{"formula": "S in bcc Mo (at the Σ13 (431)[-111] STGB)", "case": "boundary loaded with 0.99 solute atoms per nm²", "xc": "GGA-PBEsol", "remark": "the same calculation in r2SCAN missed its lab check", "E_seg at the most stable site (reference: most stable site in bulk Mo, negative = bound) [eV]": -1.81}